* surface-hydroxylated m-HfO2(-111) (2.3 OH_t and 2.3 OH_br per nm²), N atom (bonded to 2 H and N; accepting an H bond from O, donating an H bond to O) of intact adsorbed N2H4, coverage 0.76 × 10¹⁴ cm⁻²: PBEsol ΔSCF on r2SCAN+rVV10 geometries (remark: its lab check passed, but had no case like this) core-level N 1s binding energy (from the vacuum level of the adsorbate-free surface, calibrated to one measured line) 405.57 eV
* β-Si3N4(0001) with 6.0 NH2 and 6.0 NH per nm², N atom (in C6H23HfN6Ti; bonded to 2 H, Hf and Ti) of the adsorbed product of the step Hf-N-H* + Ti(NMe2)4 → Hf-N-Ti(NMe2)3* + HNMe2 (earlier: HfCl4 binds at N-H and loses Cl as HCl, then NH3 replaces the grafted group's Cl with NH2, releasing HCl (three times)), coverage 0.67 per nm²: HSE06 ΔSCF on r2SCAN+rVV10 geometries (remark: its lab check passed, but had no case like this; the product may have lower forms) core-level N 1s binding energy (from the vacuum level of the adsorbate-free surface, calibrated to one measured line) 401.11 eV, core-level N 1s binding-energy shift (relative to the substrate's own line) 0.67 eV
* α-cristobalite SiO2(101) with 4.9 single silanols per nm², N atom (in C4H12NSi; bonded to 2 C and Si; accepting an H bond from O) of the adsorbed product of the step O-H* + SiH2(NEt2)2 → O-SiH2(NEt2)* + HNEt2, coverage 0.61 per nm²: PBEsol ΔSCF on r2SCAN+rVV10 geometries (remark: its lab check passed, but had no case like this; the product may have lower forms) core-level N 1s binding energy (from the vacuum level of the adsorbate-free surface, calibrated to one measured line) 404.58 eV
* GaN(0001) with 0.75 ML NH2 and 0.25 ML NH3 together capping every top Ga atom: PBEsol ΔSCF on r2SCAN+rVV10 geometries (remark: its lab check passed, but had no case like this; the slab has an unscreened polarization field) core-level N 1s binding energy (interior line, about 6 Å deep, from the vacuum level, calibrated to one measured line) 401.15 eV
* bare Mo(110), N atom (in C10H24MoN3; bonded to C and Mo, and to 2 Mo of the surface; one of 2 alike) of reacted Mo(NtBu)2(NMe2)2 (split into C10H24MoN3 (on Mo) and C2H6N (on Mo)), coverage 0.65 per nm²: r2SCAN ΔSCF on r2SCAN+rVV10 geometries (remark: its lab check passed, but had no case like this; other products may be lower) core-level N 1s binding energy (from the Fermi level, calibrated to one measured line) 397.58 eV
* Si(100)-2×1 surface saturated with H–Si–Si–NH2 dimers, all oriented the same way within a row, surface N atom (bonded to 2 H and Si, and to Si of the adsorbate; donating an H bond to N; 0.1 Å below the adsorbate-free surface's top heavy atom) beside intact adsorbed SiHCl3, coverage 0.85 × 10¹⁴ cm⁻²: PBEsol ΔSCF on r2SCAN+rVV10 geometries (remark: its lab check passed, but had no case like this) core-level N 1s binding energy (from the vacuum level of the adsorbate-free surface, calibrated to one measured line) 403.26 eV
* pristine Ru(0001), N atom (bonded to 2 C and Sn; one of 2 alike) of intact adsorbed Sn(NMe2)4, coverage 0.99 × 10¹⁴ cm⁻²: r2SCAN ΔSCF on r2SCAN+rVV10 geometries (remark: its lab check passed, but had no case like this; partly dissociated, with a bond stretched by over 18%; at best metastable, as a reacted form is lower) core-level N 1s binding energy (from the Fermi level, calibrated to one measured line) 397.26 eV
* bare MgO (100) substrate, N atom (bonded to 2 H and N, and to Mg of the surface; one of 2 alike) of intact adsorbed N2H4, coverage 0.71 × 10¹⁴ cm⁻²: HSE06 ΔSCF on r2SCAN+rVV10 geometries core-level N 1s binding energy (from the vacuum level of the adsorbate-free surface, calibrated to one measured line) 405.80 eV
* bare AlN (10-10) substrate, surface N atom (bonded to 3 Al, and to Al of the adsorbate; level with the adsorbate-free surface's top heavy atom) beside intact adsorbed AlMe2Cl, coverage 1.08 × 10¹⁴ cm⁻²: r2SCAN ΔSCF on r2SCAN+rVV10 geometries (remark: its lab check passed, but had no case like this; at best metastable, as a reacted form is lower) core-level N 1s binding energy (from the vacuum level of the adsorbate-free surface, calibrated to one measured line) 401.34 eV, core-level N 1s binding-energy shift (relative to the substrate's own line) 0.23 eV, initial-state part of the N 1s shift (relative to the substrate's own line) 0.01 eV, final-state (screening) part of the N 1s shift (relative to the substrate's own line) 0.22 eV
* pristine (0001) facet of α-phase Al2O3, N atom (in C2H6N; bonded to 2 C, and to Al of the surface) of reacted SiMe2(NMe2)2 (split into C4H12NSi (on Al and O) and C2H6N (on Al)), coverage 0.73 × 10¹⁴ cm⁻²: PBEsol ΔSCF on r2SCAN+rVV10 geometries (remark: its lab check passed, but had no case like this; other products may be lower) core-level N 1s binding energy (from the vacuum level of the adsorbate-free surface, calibrated to one measured line) 402.21 eV